First-principles data

Calculations on CuInSe2 [C2/m] (P2/m order with 50% unlike pairs) with HSE06 hybrid DFT yield an electronic DOS in a window of about ±0.4 eV centered on the Fermi energy of 0.309 states/eV per atom.
Calculations on HgFe [#123] with DFT (PBEsol) (remark: not the ground state) yield an electronic DOS in a window of about ±0.4 eV centered on the Fermi energy of 1.603 states/eV per atom, a highest zone-center phonon frequency of the computed cell of 186.2 cm⁻¹, a maximum site-projected spin moment of 2.679 Bohr magnetons, a magnetocrystalline anisotropy K per atom (K > 0 for an easy axis) of 0.044 meV atom⁻¹, an E_MCA/V (easy axis positive) of 0.442 MJ/m³ and an orbital magnetic moment μL of the most magnetic species of 0.124 Bohr magnetons.
Calculations on SnNi2SeS2 [#12] with AM05 yield an electronic DOS in a window of about ±0.4 eV centered on the Fermi energy of 0.543 states/eV per atom.
With DFT (PBEsol), we obtain for Ta3Ge [#82] an electronic DOS in a window of about ±0.4 eV centered on the Fermi energy of 0.656 states/eV per atom.
With r2SCAN meta-GGA, we obtain for MgNi2O5 [#63] (spin polarization neglected) an electronic DOS in a window of about ±0.4 eV centered on the Fermi energy of 0.663 states/eV per atom and a total energy minus that of the run with ferromagnetic starting moments of 359.0 meV per Ni atom.
Calculations on W3NbS6Te2 [#44] with r²SCAN+D3(BJ) yield an electronic DOS in a window of about ±0.4 eV centered on the Fermi energy of 0.313 states/eV per atom.
Calculations on Ta2V2Si4As3P [#107] with r2SCAN meta-GGA yield an electronic DOS in a window of about ±0.4 eV centered on the Fermi energy of 0.243 states/eV per atom, an isotropic shear modulus μ (Hill approximation) of 109.2 GPa, a VRH Young's modulus of 268.8 GPa, a C11 of 357.7 GPa, a C12 of 52.34 GPa and a C13 of 78.60 GPa.
Calculations on AlGa3Sn4Se4 [#6] with HSE06 hybrid DFT yield an electronic DOS in a window of about ±0.4 eV centered on the Fermi energy of 0.175 states/eV per atom.
Calculations on W6CoPtNi4 [#38] with DFT-LDA yield an electronic DOS in a window of about ±0.4 eV centered on the Fermi energy of 0.794 states/eV per atom.
With r2SCAN meta-GGA, we obtain for Sc6P2SbAs3 [#8] an electronic DOS in a window of about ±0.4 eV centered on the Fermi energy of 0.150 states/eV per atom.
With DFT-LDA, we obtain for BaTiRuO6 [#162] (at 1.5 gigapascals) an electronic DOS in a window of about ±0.4 eV centered on the Fermi energy of 0.764 states/eV per atom.
Calculations on ZrMn2Zn3 [#123] (-3% equibiaxial strain in (001)) with SCAN yield an electronic DOS in a window of about ±0.4 eV centered on the Fermi energy of 0.483 states/eV per atom and a maximum site-projected spin moment of 3.907 Bohr magnetons.
Calculations on CuInSnSe4 [#74] with DFT (PBEsol) yield an electronic DOS in a window of about ±0.4 eV centered on the Fermi energy of 0.295 states/eV per atom.
Calculations on Sr2Mg2ZnHg3Si4 [#8] with HSE06 hybrid DFT yield an electronic DOS in a window of about ±0.4 eV centered on the Fermi energy of 0.120 states/eV per atom.
Calculations on MgAgCd2Te4 [#40] with vdW-DF-cx yield an electronic DOS in a window of about ±0.4 eV centered on the Fermi energy of 0.472 states/eV per atom.
Calculations on HfZrCu2Ga2 [#187] (+1% [0001] uniaxial strain) with DFT (PBEsol) yield an electronic DOS in a window of about ±0.4 eV centered on the Fermi energy of 0.668 states/eV per atom, an E(ε) − E(0) of 0.322 meV atom⁻¹ and a σ (uniaxial, tension positive) of 0.841 GPa.
With r2SCAN meta-GGA, we obtain for SrCa3Hf4Sb8 [#166] (at 4 gigapascals) an electronic DOS in a window of about ±0.4 eV centered on the Fermi energy of 0.193 states/eV per atom.
With DFT (PBEsol), we obtain for Cu2GaMnSe4 [#5] an electronic DOS in a window of about ±0.4 eV centered on the Fermi energy of 0.323 states/eV per atom, a spin polarization near the Fermi level of 79.59 %, a maximum site-projected spin moment of 3.815 Bohr magnetons and an energy per atom referenced to the I-42m atomic arrangement of -2.507 meV atom⁻¹.
Calculations on Pt5Ga3 [Pbam] with optB88-vdW yield an electronic DOS in a window of about ±0.4 eV centered on the Fermi energy of 0.300 states/eV per atom.
With optB88-vdW, we obtain for Ta3Si [#82] an electronic DOS in a window of about ±0.4 eV centered on the Fermi energy of 0.672 states/eV per atom.
With DFT (PBEsol), we obtain for NpNi2Ge2 [#123] (+0.5% [001] uniaxial strain) an electronic DOS in a window of about ±0.4 eV centered on the Fermi energy of 1.799 states/eV per atom and a maximum site-projected spin moment of 3.558 Bohr magnetons.
With LAK, we obtain for PtPd15 [#187] an electronic DOS in a window of about ±0.4 eV centered on the Fermi energy of 1.982 states/eV per atom.
Calculations on CrHfCN [#14] with AM05 yield an electronic DOS in a window of about ±0.4 eV centered on the Fermi energy of 0.511 states/eV per atom, a spin polarization near the Fermi level of 53.73 % and a maximum site-projected spin moment of 2.359 Bohr magnetons.
Calculations on Pd3Ni3Ag2AuIn6 [#146] with DFT (PBEsol) yield an electronic DOS in a window of about ±0.4 eV centered on the Fermi energy of 0.489 states/eV per atom.